We ran r2SCAN+rVV10 on a free-standing (110) film of 8 cation layers cut from polar orthorhombic (Pca21) ZrO2 (polar axis c, with 1 × (3 O replaced by 2 N) on each face per 37 Å² cell) (remark: not checked against measurements) and found that its change in ionization potential relative to the bare film (from the bulk VBM, averaged over both surfaces) is -0.55 eV.
When an unsupported 8-cation-layer (011) slab cleaved from ferroelectric o-HfO₂ (Pca21) (polar axis along c, under +1.5% biaxial strain, 1 OH⁻ adsorbed on the positive surface and 1 H⁺ on the negative surface per 38 Å² cell) is calculated with HSE06 on r2SCAN+rVV10 geometries (remark: not checked against measurements; the bare film is only metastable; sensitive to the arrangement of H), the change in ionization potential relative to the bare film (from the bulk VBM, averaged over both surfaces) is 0.53 eV.
When an unsupported 6-cation-layer (011) slab cleaved from ferroelectric o-Hf₀.₅Zr₀.₅O₂ (Pca21) (polar axis: c, ordering: alternate Hf and Zr planes, cell area: 37 Å², adsorbed per face: 3 H₂O/cell, positive-to-negative face transfer: 1 H⁺/cell) is calculated with HSE06 on r2SCAN+rVV10 geometries (remark: not checked against measurements; the bare film is only metastable; some molecules are loosely bound and turn easily; sensitive to the arrangement of H), the change in ionization potential relative to the bare film (from the bulk VBM, averaged over both surfaces) is -0.28 eV.